Computed values

When TlCuHfSe3 in Cmcm is calculated with hybrid DFT (HSE06), the calculated minimum direct band gap is 1.27 eV.
We ran DFT (PBEsol) on Tb2CdTl3 in P3m1 and found that its crystal density is 11.41 g/cm^3 and its density of states at the Fermi energy is 0.49 per eV per atom.
When BaLi5F7 in P31c is calculated with DFT (r2SCAN), the formation energy per atom is -3.35 eV atom⁻¹.
We ran hybrid DFT (HSE06) on Ca2Na2NCl3 in R-3m and found that its calculated band gap is 3.37 eV.
We ran r2SCAN+rVV10 on Th2KSe6 in I4/mmm and found that its crystal density is 6.69 g/cm^3, its formation energy ΔE_cp relative to the most competing phases is 161 meV atom⁻¹, its cohesive energy E_c is 4.85 eV atom⁻¹ and its density of states at the Fermi energy is 0.27 per eV per atom.
When SrPd2Cd2 in I4/mmm is calculated with DFT (r2SCAN), the solar-weighted absorptance of a planar surface is 33 %, the plasmonic figure of merit −ε′/ε″ at 633 nm is 0.80, the reflectivity R(λ = 633 nm) is 65 % and the visible light transmission (VLT) at 10 nm film thickness is 38 %.
We ran DFT (r2SCAN) on Zr2TcRhSb2 in P-4m2 and found that its formation energy ΔE_cp relative to the most competing phases is 162 meV atom⁻¹ and its density of states at the Fermi energy is 1.21 per eV per atom.
When Ta3Pb2CsO10 in Amm2 (gap: HSE06, wavelength: 589, thickness: 500) is calculated with r2SCAN with independent particles and HSE06's gap, at long wavelengths, the n(0) (IPA) is 2.13 and the long-wavelength birefringence in the independent-particle approximation is 0.027.
We ran DFT (r2SCAN) on β-SrCN2 and found that its electron effective mass m* is 0.59 m0.
When Pb2CaRaF8 in I-4m2 is calculated with PBEsol, harmonic, the lowest non-acoustic phonon frequency at Γ using the PBEsol functional (negative values denote imaginary modes) is 59 cm^-1, the ω_max(Γ) (PBEsol, no NAC) is 337 cm^-1, the lowest phonon frequency at cell-doubling q-points (PBEsol, negative if imaginary) is 30 cm^-1, the ω_max (PBEsol phonons) is 354 cm^-1, the average phonon wavenumber in GGA-PBEsol is 174 cm^-1 and the harmonic ZPVE at the GGA-PBEsol level is 32.3 meV atom⁻¹.
When LuBO3 in P6322 is calculated with DFT (r2SCAN), the formation energy per atom is -3.30 eV atom⁻¹.
When ordered NaBr0.5Cl2.5 in C2/m is calculated with DD-r2SCANH with spin-orbit coupling, the offset of the lowest direct gap above the band gap computed with DD-r²SCANH is 0.21 eV.